First-principles data

| Crystal | Space group | System | Functional | Remark | Formation energy from the elements [eV atom⁻¹] |
|---|---|---|---|---|---|
| MgBa$_2$N$_6$Si$_6$O$_6$ | R$\bar{3}$, No. 148 | - | HSE06 hybrid DFT | - | -1.91 |
| Sr4Pt3P | Pmm2 | - | r2SCAN meta-GGA | - | -0.98 |
| AlCsTe$_2$ | Ama2, No. 40 | - | TPSS | doubtful: it includes the strain energy of another functional's geometry | -0.86 |
| Hf2S3Se | Cm | - | MACE-MPA-0+D3(BJ) (machine-learned potential) | doubtful: it relaxed to a cell whose proportions differ from the given one's by over 8% | -1.24 |
| La2Rh2PdSn3 | Amm2 | - | PET-MAD-S 1.6 (machine-learned potential) | - | -0.84 |
| AlZr$_4$SiC$_2$ | P$\bar{6}$m2, No. 187 | - | DFT (PBEsol) | - | -0.78 |
| Ni$_3$Cr | Pmmm, No. 47 | - | r2SCAN meta-GGA | doubtful | 0.10 |
| Sn$_3$Cu$_2$In$_2$ | I4/mmm, No. 139 | - | MS1 | doubtful: it includes the strain energy of another functional's geometry | 0.10 |
| Cr$_3$NbC$_4$ | Fmm2, No. 42 | - | HSE06 hybrid DFT | - | 0.38 |
| Ir2NiSn | P4/mmm | - | HSE06 hybrid DFT | doubtful: it includes the strain energy of another functional's geometry | -0.08 |
| ZnCd$_3$MgS$_3$Se$_2$ | P1, No. 1 | P1-type order, 45% pairs of dissimilar atoms | WC | doubtful: it includes the strain energy of another functional's geometry | -0.78 |
| Al$_3$FeZr$_2$ | P6$_3$/mmc, No. 194 | - | HSE06 hybrid DFT | not the ground state; doubtful | -0.49 |